Simulation summary

ThCo2Si2 (space group I4/mmm), Al substituting for Si, 1 in 10 by PBEsol -> lattice parameter a 3.996 Å, cell length c 9.618 Å, mean dopant–neighbour distance over the 5 closest atoms 2.408 Å, relative change in volume per atom 0.741 %
ordered Hf$_{0.5}$Zr$_{0.5}$C (space group R$\bar{3}$m), substitutional N impurity at the C site, sublattice concentration 1/14 by PBEsol -> lattice parameter a 3.275 Å, cell length c 16.04 Å, mean dopant–neighbour distance over the 6 closest atoms 2.317 Å, relative change in volume per atom -0.434 %
InBi (space group P4/nmm), substitutional Sn impurity at the Bi site, 12.5% Sn doping, +0.5% biaxial strain in the (001) plane by PBE -> lattice parameter a 4.995 Å, cell length c 4.932 Å, mean dopant–neighbour distance over the 4 closest atoms 3.231 Å, relative change in volume per atom -1.353 %
Ga$_3$Al$_4$P$_7$ (space group R3m), substitutional Zn impurity at the Ga site (site 3 of 3), sublattice concentration 1/9 by r²SCAN -> lattice parameter a 3.865 Å, cell length c 66.26 Å, mean dopant–neighbour distance over the 4 closest atoms 2.366 Å, relative change in volume per atom -0.107 %
TiW2TaSi4 (space group Pmm2), Zn substituting for Si (next to 6 Si, 2 Ta, 1 Ti and 3 W), 6.25% Zn by PBE -> lattice parameter a 2.995 Å, b-axis length 7.870 Å, cell length c 5.179 Å, mean dopant–neighbour distance over the 12 closest atoms 2.804 Å, relative change in volume per atom 0.067 %
TaNb (space group P4/nmm), Hf substituting for Ta (next to 4 Nb and 4 Ta), 25% Hf by PBE -> lattice parameter a 3.335 Å, cell length c 13.42 Å, mean dopant–neighbour distance over the 8 closest atoms 2.995 Å, relative change in volume per atom 2.538 %
Ga5P2As3 (space group R3m) by PBEsol -> lattice parameter a 3.939 Å, cell length c 48.24 Å, density 4.883 g/cm^3, average nearest-neighbour interatomic distance 2.396 Å, shortest interatomic distance 2.356 Å
ordered Cd$_{0.25}$Zn$_{0.75}$O (space group Amm2), substitutional Cu impurity at the Zn site (site 2 of 2), doped with 8.33% copper by PBEsol -> lattice parameter a 3.280 Å, b-axis length 7.846 Å, cell length c 8.317 Å, mean dopant–neighbour distance over the 4 closest atoms 2.000 Å, relative change in volume per atom 0.044 %